First-principles data

Task: estimate the MS1 result for K4AuCuAs2 [C2/m, no. 12].
Answer: V/N 29.1 Å³/atom

Task: estimate the r2SCAN+D4 result for Cu3Si [P63/mmc, no. 194].
Answer: V/N 11.5 Å³/atom

Task: estimate the PBEsol result for MgZnHf4O10 [Amm2, no. 38].
Answer: V/N 13.1 Å³/atom

Q: What does PBEsol give for Ra2AuO3 [Immm, no. 71]?
A: The V/N is 19.3 Å³/atom.

Q: What does PBEsol give for SrYAu2Zn2 [C2/m, no. 12]?
A: The V/N is 22.2 Å³/atom.

Q: What does PBEsol give for FeCr2Se4 [C2/m]?
A: The V/N is 16.8 Å³/atom.

Q: What does PBEsol give for Fe2Pt5Ni3 [P4/mmm, no. 123]?
A: The V/N is 13.1 Å³/atom.

Task: estimate the PBEsol result for Cd2HgS2Te [Imm2, no. 44].
Answer: V/N 27.7 Å³/atom

Task: estimate the r²SCAN result for Ag6CdHg2Sn3S6Se6 [P1, no. 1].
Answer: V/N 26.3 Å³/atom

Task: estimate the r²SCAN result for Cs3RbLi2Sb2 [Pm].
Answer: V/N 43.0 Å³/atom

Q: What does r²SCAN give for Mg4ZnSn3 [P4/mmm, no. 123]?
A: The V/N is 22.0 Å³/atom.

Q: What does PBEsol give for Pt4NiAl5 [Cmmm, no. 65]?
A: The V/N is 13.9 Å³/atom.